Simulation summary

With PBE0-D3(BJ)//ωB97X-D3(BJ), we obtain for the encounter complex of NiCl2 and SiF2 preceding the gas-phase insertion that yields Ni(SiClF2)Cl (triplet) (remark: not checked against measurements) a relative enthalpy at 298 K (vs. separated reactants) of -61.6 kJ mol⁻¹.
Calculations on the reactant complex of the gas-phase reaction HfCpCl3 + Si(OH)(OSiH3)3 → Hf(OH)Cl3 + Si(OSiH3)3(cyclo[CHCHCHCHCH]) (singlet; second reactant: a molecular model of a lone silanol; surface modeled: silica) with PBE0-D3(BJ)//ωB97X-D3(BJ) (remark: not checked against measurements) yield a relative enthalpy at 298 K (vs. separated reactants) of -58.0 kJ mol⁻¹.
With ωB97M-V//ωB97X-D3(BJ), we obtain for the encounter complex in the gas-phase protolytic reaction of Al(C2H5)Cl2 with HCl yielding AlCl3 and C2H6 (singlet) (remark: not checked against measurements) a relative enthalpy at 298 K (vs. separated reactants) of -31.2 kJ mol⁻¹.
Calculations on the encounter complex of TaI5 and SiHCl preceding the gas-phase insertion that yields Ta(SiHClI)I4 (singlet) with PW6B95-D3(BJ)//ωB97X-D3(BJ) (remark: not checked against measurements) yield a relative enthalpy at 298 K (vs. separated reactants) of -132.7 kJ mol⁻¹.
Calculations on the product complex of the gas-phase reaction Hf(CH3)2Cp2 + SiH(NH2)3 → HfH(CH3)2Cp + Si(NH2)3(cyclo[CHCHCHCHCH]) (singlet; second reactant: a molecular model of a hydride on nitride; surface modeled: silicon nitride) with PW6B95-D3(BJ)//ωB97X-D3(BJ) (remark: not checked against measurements) yield a relative enthalpy at 298 K (vs. separated reactants) of 86.4 kJ mol⁻¹.
With PBE0-D3(BJ)//ωB97X-D3(BJ), we obtain for the reactant complex of the gas-phase protolysis W(OH)2Cl4 + H2O → W(OH)3Cl3 + HCl (singlet) (remark: not checked against measurements) a relative enthalpy at 298 K (vs. separated reactants) of -51.7 kJ mol⁻¹.
Calculations on the product complex of the gas-phase protolysis Sc(MeCp)3 + CH3OH → Sc(CH3O)(MeCp)2 + MeCpH (singlet; MeCpH: 1-methylcyclopentadiene) with r2SCAN-D4//ωB97X-D3(BJ) (remark: not checked against measurements) yield a relative enthalpy at 298 K (vs. separated reactants) of -98.6 kJ mol⁻¹.
Calculations on an intermediate of the gas-phase ligand exchange Ni(C2H5)Cl + Zn(C2H5)2 → Ni(C2H5)2 + Zn(C2H5)Cl (singlet, with both the old and the new bonds) with ωB97M-V//ωB97X-D3(BJ) (remark: not checked against measurements) yield a relative enthalpy at 298 K (vs. separated reactants) of -128.7 kJ mol⁻¹.